{"formula": "Y3PdZn2", "sg": "P4/mmm", "case": "(110) surface, 7.5 Å film", "xc": "PBEsol", "remark": "doubtful", "DOS within ~0.2 eV of EF [states/eV per atom]": 0.934}
{"formula": "Ta4WTiC6", "sg": "P3m1, trigonal", "xc": "r2SCAN", "DOS within ~0.4 eV of EF [states/eV per atom]": 0.300}
{"formula": "PdFe2Cu2Ni2", "sg": "P-1, triclinic", "xc": "LDA", "net magnetic moment μ [μ_B/atom]": 0.96}
{"formula": "Nb4V3MoCr16", "sg": "P-43m, cubic", "xc": "PET-OMat-S (machine-learned potential)", "bulk modulus B0 [GPa]": 213}
{"formula": "MgZn3O4 (010)", "sg": "P21/m, monoclinic", "case": "4.5 Å film", "xc": "LDA", "remark": "doubtful: it includes the strain energy of another functional's geometry", "γ_surf [J/m2]": 2.44}
{"formula": "Ru3CuAl4", "sg": "P4/mmm, tetragonal", "case": "Zn dopant on an Al site (Zn_Al), 25% Zn", "xc": "HSE06", "DOS within ~0.4 eV of EF [states/eV per atom]": 0.423}
{"formula": "ZrTi4VN6", "sg": "P1, triclinic", "xc": "HSEsol", "DOS within ~0.4 eV of EF [states/eV per atom]": 0.309}
{"formula": "Pd2CuIn4 (10-11)", "sg": "R-3m, rhombohedral", "case": "3.6 Å film", "xc": "r²SCAN+SOC", "work function [eV]": 4.03}
{"formula": "Ti3W3Al2", "sg": "R32, rhombohedral", "xc": "r2SCAN", "lattice parameter along the a axis [Å]": 7.130, "length of lattice vector c [Å]": 8.593}
{"formula": "Mo5Ir4Ni", "sg": "P4/mmm, tetragonal", "xc": "SevenNet-0 (machine-learned potential)", "C44 [GPa]": 90.36, "Poisson's ratio (Hill)": 0.416, "longitudinal acoustic velocity (polycrystalline average) [km s⁻¹]": 4.943, "vt (polycrystal) [km s⁻¹]": 1.877, "θD from the mean sound velocity [K]": 258.0}
{"formula": "Zr2TiSe6", "sg": "P-3m1", "case": "Nb substituting for Zr, 1 in 8", "xc": "HSE06+D3(BJ)", "remark": "doubtful: a missing or small moment may come from starting with too little spin, or none", "theoretical E_LUMO − E_HOMO [eV]": 0.000}
{"formula": "Au3Sn2Ge2 (001)", "sg": "C2/m, monoclinic", "case": "12.5 Å film", "xc": "PBEsol", "mean nearest-neighbour (NN) spacing [Å]": 2.635, "slab thickness between the outermost nuclei [Å]": 10.54, "shortest interatomic distance [Å]": 2.510}
{"formula": "Ag2CuAl", "sg": "P2/m, monoclinic", "case": "neutral interstitial C (C_i), 32-atom cell", "xc": "r2SCAN", "maximum atomic displacement in the host lattice [Å]": 0.297}
{"formula": "InGaAlP3", "sg": "P21", "case": "neutral P-on-Ga antisite, 24-atom cell, from the pure elements", "xc": "r2SCAN", "formation enthalpy [eV]": 2.92}
{"formula": "Rb7KH2Cl2Br4", "sg": "Cm, monoclinic", "xc": "PBEsol", "enthalpy of formation [eV atom⁻¹]": -1.46}
{"formula": "Pt8Sn", "sg": "I4/mmm, tetragonal", "xc": "r²SCAN+SOC", "remark": "doubtful: it includes the strain energy of another functional's geometry", "enthalpy of formation [eV atom⁻¹]": -0.14}
{"formula": "InBN2", "sg": "I-42d, tetragonal", "xc": "r2SCAN", "average electron effective mass [m0]": 0.32}
{"formula": "Au2InSn", "case": "(11-20)-oriented film, about 8 Å thick (on the ordered crystal's own axes), with Ag for the outermost In", "xc": "HSE03", "theoretical band-gap energy [eV]": 0.00}
{"formula": "Ba3SrSe3Te", "sg": "Pmmm", "xc": "MACE-MPA-0 (machine-learned potential)", "enthalpy of formation [eV atom⁻¹]": -1.97}
{"formula": "CdZn3Se2Te2", "sg": "Amm2", "case": "neutral Cd vacancy, 32-atom cell", "xc": "mBJ", "total spin moment ms of the cell [Bohr magnetons]": 0.000, "largest local spin magnetic moment μ_spin [Bohr magnetons]": 0.000}
{"formula": "SrPdNiZn (11-20)", "sg": "R3m, rhombohedral", "case": "4.3 Å film", "xc": "r2SCAN", "work function [eV]": 3.74}
{"formula": "zinc-blende SiGe", "sg": "F-43m", "case": "Ni substituting for Si, 1 in 27", "xc": "SevenNet-0 (machine-learned potential)", "substitution energy E_sub [eV]": 0.40}
{"formula": "Ta3RuSe8", "sg": "Cm", "case": "Bi substituting for Se (site 3 of 4), 1 in 16", "xc": "HSE06", "remark": "doubtful: the cells may differ in a second way, such as a distortion that only some of them made, so their differences needn't come from the stated change", "DOS within ~0.4 eV of EF [states/eV per atom]": 0.207}
{"formula": "Pb2SeTe (100)", "sg": "Pmn21, orthorhombic", "case": "9.1 Å film", "xc": "WC", "ionization potential (IP) [eV]": 4.60}